Calculated properties

Formula & System & Theory & Remark & Result \\
\hline
Hf$_{0.5}$Zr$_{0.5}$O$_{2}$ in the tetragonal P42/nmc structure with Ho replacing 18.8% of the cations, charge-balanced by vacancies on 4.69% of the O sites & stress-free, one quasi-random Hf13Zr13Ho6O61 cell & r2SCAN+rVV10 & the tetragonal cell is distorted, and is tetragonal only on average; nearer to cubic than to tetragonal & average AIM (Bader) charge of Ho 2.22 e; average AIM (Bader) charge of Hf 2.73 e; average AIM (Bader) charge of Zr 2.69 e; average AIM (Bader) charge of O -1.37 e \\
α-cristobalite SiO$_{2}$(101) surface with 4.9 single silanol groups/nm² & reaction Y-O-H* + SiMe3(NMe2) → Y-O-SiMe3* + HNMe2 (next cycle's ligand exchange; following O-H* + YCp3 → O-Y(C5H5)2* + CpH and then O-Y(C5H5)2* + H2O → O-Y(C5H5)(OH)* + CpH and then O-Y(C5H5)(OH)* + H2O → O-Y(OH)2* + CpH; the grafted Y is bonded to three O and one OH of the surface), 1.63 nm² cell & RPBE//r2SCAN+rVV10 & not checked against measurements; a surface group had already gained or lost an atom, unlike in the equation; the reference surface relaxed to a lower form; the starting fragment isn't quite the equation's & reactant adsorption energy (negative if bound) 0.07 eV; E(separated products) − E(separated reactants) -0.62 eV; ΔE from infinitely separated reactants to infinitely separated products for the best of the sites tested -0.84 eV; pre-desorption reaction energy E$_{rxn}$ (vs. separated reactants) -0.51 eV; E$_{des}$ of the gas-phase product -0.12 eV \\
a-InZnO (In:Zn = 2:1) & Zn atom (bonded to 4 O and 1 H; to 4 O without the defect; 1.74 Å from the defect) at an O vacancy holding one H (charge -1; as H on metal; the missing O was bonded to 2 In and 1 Zn; nearest metals In at 1.4 Å, In at 2.0 Å, Zn at 3.1 Å, Zn at 3.2 Å and In at 3.7 Å) & DFT (r2SCAN) & not checked against measurements; a learned potential made the glass; metals trap two of the electrons, and in HSE06 such forms are almost never as stable as charge +1; includes a lasting rearrangement of the glass; without the cell's charged background, about 0.2 eV higher per unit of positive charge; with the core hole its sign may differ & Zn 1s XPS binding energy shift (initial-state approximation) referenced to the mean of all Zn sites in the defect-free film 0.37 eV; initial-state Zn 1s core-level binding energy shift relative to the same atom in the defect-free structure 0.26 eV \\
reaction MoHCp(CO)3* + H* → MoH(CO)3* + CpH* on Mo(110) precovered with 11.4 H per nm² & 1.75 nm² cell & harmonic transition-state theory on r2SCAN+rVV10//rev-vdW-DF2 & the same calculation in rev-vdW-DF2 missed its lab check on clean surfaces' barriers; it may split as it lands; the barrier may be far too high, as the path may not begin at the reactant's lowest pose; the path's real top is probably higher; only an estimate, as no saddle converged; may be too fast, as any rise to the separated fragments isn't counted & log10 k$_{fwd}$ (s⁻¹ per site, unit coverages) at 200 °C -34.7; log10 k$_{fwd}$ (s⁻¹ per site, unit coverages) at 300 °C -26.1; log10 k$_{fwd}$ (s⁻¹ per site, unit coverages) at 400 °C -20.1 \\